First-principles data

| formula | space group | case | functional | remark | result |
|---|---|---|---|---|---|
| the reaction MoO2(HBr)(NH2)Br* → MoO2(NH2)Br* + HBr* on Mo/N-terminated β-Mo2N(001) | - | - | harmonic transition-state theory on optB88-vdW//rev-vdW-DF2 | the same calculation in rev-vdW-DF2 missed its lab check on barriers; the program warned about an electronic state; no saddle was found on the path | lg(k$_{fwd}$/s⁻¹) at 200 °C 10.8; lg(k$_{fwd}$/s⁻¹) at 300 °C 11.5; lg(k$_{fwd}$/s⁻¹) at 400 °C 12.0; log10 of the reverse rate constant in s⁻¹ at 300 °C, per site at unit coverages 10.0 |
| heavily Cd-doped 4H-SiC (P6_3mc) with 6.25% substitution on the C sublattice (3.0×10²¹ cm⁻³) | - | periodic array of neutral dopants, site beside 4 Si (hexagonal), at the undoped r2SCAN lattice, site symmetry 3m, no spin-orbit coupling | r2SCAN | not checked against measurements; the structure may be peculiar to so small a cell; another form is close in energy, and other methods may prefer it | calculated bandgap from the top of the filled bands to the bottom of the empty bands in the doped cell, on the sampled k-mesh 0.078 eV |
| amorphous In-Ga-Zn oxide (In:Ga:Zn = 1:3:2) | - | Zn atom (bonded to 4 O; 2.81 Å from the defect) at an O vacancy (charge 0; the missing O was bonded to 2 Ga and 1 Zn; nearest metals Ga at 1.7 Å, Ga at 1.7 Å, Zn at 2.8 Å, Ga at 3.2 Å and Ga at 3.3 Å) | r2SCAN | such values missed their lab check; a learned potential made the glass | nuclear quadrupole coupling constant C_Q of ⁶⁷Zn 35.6 MHz; quadrupolar asymmetry 0.48 |
| amorphous InGaO_x (In/Ga = 1/5) | - | Ga atom (bonded to 4 O; 3.61 Å from the defect) at an O vacancy holding two H (charge 0; as two H on metals; the missing O was bonded to 1 In and 2 Ga; nearest metals Ga at 2.0 Å, In at 2.0 Å, Ga at 2.4 Å, Ga at 3.0 Å and Ga at 3.2 Å) | r2SCAN | not checked against measurements; a learned potential made the glass; with the core hole its sign may differ | initial-state Ga 1s binding energy relative to the average for gallium in the defect-free film 0.17 eV; Ga 1s BE shift (initial state only, same atom, defective minus pristine) -0.04 eV |
| amorphous SiO$_2$ (OSiMe3: 2.1 nm⁻², OH: 2.1 nm⁻²) | - | surface O atom (bonded to H and Si, and to Hf of the adsorbate; 3.3 Å below the adsorbate-free surface's top heavy atom; one of 2 alike) beside intact adsorbed HfF4, coverage 0.69 per nm² | HSE06 ΔSCF on r2SCAN+rVV10 geometries | its lab check passed, but had no case like this; one small patch, and a learned potential made the glass; the surface is metastable, as it has a lower form | O 1s core-level binding energy (CLBE, from the surface's pre-adsorption vacuum level, aligned to one measured peak) 538.62 eV; O 1s relative binding energy (substrate line set to zero) 1.08 eV |
| monoclinic ZrO$_2$ | - | F-N pair (F$_\text{i}$–N$_\text{O}$), charge -1, spin 1/2, on the O site with 3 Zr at a mean 2.09 Å, about C1 symmetry, nucleus: O with 3 Zr at 2.05 to 2.11 Å, 2.45 Å from the atom with the most spin | HSE06 | this charge is never the stable one | isotropic hyperfine interaction with the oxygen-17 nucleus -30.6 MHz; anisotropic ¹⁷O hyperfine coupling constant b (A∥ = a + 2b) -11.7 MHz; Voronoi atomic spin population ρ 0.068 electrons; local s-channel spin population (PAW-sphere projection) 0.004 electrons; PAW-sphere p spin population of the atom 0.058 electrons |
| HfZrO4 | Pc | Y on Zr's site next to a vacancy of O, polar orthorhombic phase, Hf and Zr in alternate (001) planes, charge 0, spin 1/2, on the O site with 1 Hf and 2 Zr at a mean 2.11 Å, about C1 symmetry, nucleus: Zr with 6 O at 2.01 to 2.25 Å, 3.59 Å from the atom with the most spin | r2SCAN on HSE06 geometries | - | quadrupolar coupling constant of ⁹¹Zr -36.3 MHz; Voronoi atomic spin population ρ 0.179 electrons |
| Al(N(CH3)2)2Cl adsorbed on Al/Cu-terminated θ-CuAl2(101) | - | - | detailed balance with unit sticking on RPBE//rev-vdW-DF2 | the same calculation in rev-vdW-DF2 missed its lab check on binding energies | base-10 logarithm of the desorption rate constant in s⁻¹ at 200 °C 10.9; base-10 logarithm of the desorption rate constant in s⁻¹ at 300 °C 12.4; base-10 logarithm of the desorption rate constant in s⁻¹ at 400 °C 13.4 |
| amorphous In-Ga-Zn oxide (In:Ga:Zn = 1:4:1) | - | In atom (bonded to 6 O at 2.15 to 2.28 Å), defect-free, quenched sample 4 | HSE06 on r2SCAN geometries | such values missed their lab check, which had only other elements; a learned potential made the glass | C_Q(¹¹⁵In) 76 MHz |
| a-Ru$_{45}$Ta$_{30}$N$_{25}$ | - | melt-quenched, atoms at rest | PBEsol + Kubo-Greenwood | the same calculation in r2SCAN missed its lab check on glasses; a learned potential made the glass | residual resistivity ρ$_0$ 177 μΩ cm |
| bare m-HfO$_2$(001) surface | - | surface Hf atom (bonded to 5 O, and to F of the adsorbate; 0.9 Å below the adsorbate-free surface's top heavy atom) beside intact adsorbed CHF3, coverage 0.95 per nm² | PBEsol ΔSCF on r2SCAN+rVV10 geometries | its lab check passed, but had no case like this; the surface is metastable, as it has a lower form; its calibration, in a metal, may not carry over; a bond of the surface opens; less sure for a transition metal in a compound | Hf 4f7/2 core-level binding energy (CLBE, from the surface's pre-adsorption vacuum level, aligned to one measured peak) 21.70 eV |
| a Si dangling bond (backed by two Si and one O) near the interface of HfSiO4 on Si(001) | - | 0.6 Å into the Si from interface 2, the lower (001) face of Si against HfSiO4, total charge 0, reaction: Si-H + HF → Si-F + H2 | r2SCAN+rVV10 | one path at one site in one model; an end point may not be fully relaxed; not checked against measurements | E$_{IS}$ − [E(neutral passivated site) + E(HF, gas)] -0.47 eV; ΔE of the final state (reference: passivated site alone at q = 0 and free HF) -1.25 eV; asymptotic reaction energy (separated reactants to separated products) -1.31 eV |
| corundum (Al$_2$O$_3$) | - | O-Si pair (O$_\text{i}$–Si$_\text{Al}$), charge 0, spin 1/2, about C1 symmetry, nucleus: O with 3 Al at 1.85 to 2.16 Å and 2 O at 1.89 to 2.08 Å, part of the defect and with the most spin | r2SCAN on HSE06 geometries | this charge is never the stable one; in a test radical the isotropic part was over 25% off the all-electron value | isotropic hyperfine interaction with the oxygen-17 nucleus -99.9 MHz; anisotropic ¹⁷O hyperfine coupling constant b (A∥ = a + 2b) -84.5 MHz |
| bare (010) β-Ga$_2$O$_3$ | - | surface Ga atom (bonded to 3 O, and to N of the adsorbate; level with the adsorbate-free surface's top heavy atom) beside the adsorbed product of the step NH3 → NH2* + H* (NH3 dissociates at a bond to H), coverage 0.73 per nm² | r2SCAN on r2SCAN+rVV10 geometries | the surface is metastable, as it has a lower form; the product may have lower forms | ground-state q$_{Bader}$(Ga) 1.84 e; final-state Bader charge of Ga, including the core-hole charge 2.23 e |
| In-Ga-Zn oxide (amorphous, 10:1:1 metal atomic ratio) | - | O atom (bonded to 3 In and 1 Ga; 2.61 Å from the defect) at an O vacancy with one H 3.3 Å away (charge -1; as H on metal; the missing O was bonded to 2 Ga and 1 Zn; the metals nearest to the vacant site are Ga at 1.6 Å, In at 2.0 Å, Ga at 2.2 Å, Zn at 3.3 Å and In at 3.7 Å) | r2SCAN | not checked against measurements; a learned potential made the glass; it may ionize in a larger cell; metals trap two of the electrons, and in HSE06 such forms are almost never as stable as charge +1; includes a lasting rearrangement of the glass; without the cell's charged background, about 0.2 eV higher per unit of positive charge; with the core hole its sign may differ | initial-state O 1s binding energy relative to the average for oxygen in the defect-free film 0.49 eV; O 1s BE shift (initial state only, same atom, defective minus pristine) 0.44 eV |
| GaAs | #216 | ordered alloy with Se substituting for 1 of 8 As atoms, neutral Ga8As7Se cell of symmetry F-43m, in tension along [111], other stresses relaxed | r2SCAN | - | E$_{strain}$ at tensile strain ε = 1% 0.6 meV per atom; E$_{strain}$ at tensile strain ε = 2.5% 3.9 meV per atom; E$_{strain}$ at tensile strain ε = 5% 15.9 meV per atom; E$_{strain}$ at tensile strain ε = 7.5% 35.7 meV per atom; E$_{strain}$ at tensile strain ε = 10% 62.8 meV per atom; E$_{strain}$ at tensile strain ε = 12.5% 95.4 meV per atom |